Q: What does Stillinger-Weber (force field) give for rhombohedral CdHg3Te4 (#160)?
A: The lowest zone-center optical phonon frequency (negative if imaginary) is 27.26 cm⁻¹.

Q: What does r²SCAN+rVV10 give for monoclinic Ga4La4SSe (#12)?
A: The ΔEf is -1.49 eV atom⁻¹.

Task: estimate the PBEsol result for triclinic AsCdGe2MgP3 (#1) (+3% strain applied along the [010] axis) (remark: doubtful).
Answer: direction-averaged optical dielectric constant 12.05 and static refractive index n(0) averaged over directions 3.471

Task: estimate the PET-MAD-S 1.6 (machine-learned potential) result for CsHgBiF6 (P312).
Answer: ΔEf -2.33 eV atom⁻¹

Q: What does r2SCAN give for rhombohedral Be2Se4TeZn3 (#160) (remark: without LO-TO splitting)?
A: The highest Γ-point phonon frequency is 536 cm⁻¹.

Task: estimate the mBEEF result for rhombohedral NaS2Sc (#166).
Answer: atomic volume 20.1 Å^3/atom

Q: What does r2SCAN give for Y2CSe (P63/mmc)?
A: The ΔEf is -1.45 eV atom⁻¹.

Q: What does r2SCAN give for AlInGa2S4Se2 (P1) (+2.4% uniaxial strain along [010]) (remark: without LO-TO splitting)?
A: The highest Γ-point phonon frequency is 431 cm⁻¹.

Q: What does PBEsol give for rhombohedral La6MoSe12 (#148)?
A: The arithmetic mean of the Voigt and Reuss shear moduli is 19.34 GPa, the Young's modulus E in the Hill approximation is 51.07 GPa, the elastic stiffness constant C11 is 81.67 GPa, the elastic stiffness constant C12 is 45.45 GPa, the elastic stiffness constant C13 is 29.71 GPa and the elastic stiffness constant C33 is 62.11 GPa.

Task: estimate the SOGGA result for cubic Ca4O3Te (#221).
Answer: electron effective mass 0.44 m_0

Q: What does PBEsol give for Mg2ZrRh4Ge (P4/mmm)?
A: The ρ(300 K) is 15.3 micro-ohm cm.

Q: What does r²SCAN+D3(BJ) give for trigonal As8Ga5In3 (#156)?
A: The atomic volume is 24.5 Å^3/atom.